Computed values

(1 0 1) TiAu₂ surface in I4/mmm, tetragonal, 9.5 Å thin film / vdW-DF2 / density of states within about 0.2 eV of the Fermi level 0.926 states/eV per atom / spin polarisation near the Fermi level 13.75 % / largest spin moment on one atom 0.645 μB
(1 1 0) RbKNaSb surface in F4̄3m, cubic, 11.5 Å thin film / HISS / computed smallest direct gap 0.951 eV
NaInGe₂O₆ pyroxene, neutral interstitial F atom (Fᵢ), 40-atom cell, chemical potentials of the pure elements / r2SCAN+D3(BJ) / formation energy 0.03 eV
LaAuCu2 in R3m, (11-20) surface, 8.6 Å film / GGA-PBEsol / work function 3.78 eV
(0 0 1) Pb₂RuBiO₆ surface in P2₁/c, monoclinic, 16.6 Å thin film / vdW-DF2 (remark: not the ground state) / work function 4.58 eV
Sr₂HFCl₂ in P4̄m2, tetragonal / r2SCAN meta-GGA / computed widest gap near the Fermi level 4.909 eV / computed gap between filled and empty levels 4.909 eV
Zr₃S in I4̄, tetragonal / DFT-LDA / density of states within about 0.4 eV of the Fermi level 0.826 states/eV per atom
HgZn4S3Se2 in Imm2 / GGA-PBEsol / transverse speed of sound in a polycrystal 2.230 km/s / elastic Debye temperature 267.2 K
(1 0 0) VMoRu surface in P4/nmm, tetragonal, 7.5 Å thin film / r2SCAN+D3(BJ) / density of states within about 0.2 eV of the Fermi level 0.898 states/eV per atom
Zr₅Ni₂ in C2/c, monoclinic / DFT-LDA / density of states within about 0.4 eV of the Fermi level 1.199 states/eV per atom
MgZnS₂ in P4̄m2, tetragonal, In on the Mg site (In_Mg), substituted fraction x = 1/8 / GGA-PBEsol / substitution energy 2.93 eV
In₄S₃Se₃ in Cm, monoclinic, P on the Se site (P_Se) (site 2 of 3), substituted fraction x = 1/9 / r2SCAN meta-GGA / lattice constant a 13.46 Å / lattice constant b 4.084 Å / lattice constant c 11.46 Å / mean distance from the doped site to its 3 nearest neighbours 2.548 Å / change in volume per atom -0.255 %
Cu₃AsTe₄ in Pmn2₁, orthorhombic, Pb on the As site (Pb_As), substituted fraction x = 1/4 / GGA-PBEsol / density of states within about 0.4 eV of the Fermi level 0.448 states/eV per atom
(101̄0) ScAuSn surface in P6₃mc, hexagonal, 3.9 Å thin film / HSE06 hybrid DFT / computed band gap 0.00 eV
La4InGa3 in R-3m, (11-20) surface, 8.0 Å film / HSE12s (remark: doubtful: the cell's symmetry or starting geometry may have kept it from a lower structure) / work function 3.29 eV
Fe4CoGa in P4/mmm / GGA-PBEsol / elastic constant C13 175.0 GPa / elastic constant C33 266.4 GPa / elastic constant C44 125.2 GPa / largest spin moment on one atom 2.590 μB / Poisson's ratio (Hill average) 0.317 / longitudinal speed of sound in a polycrystal 5.799 km/s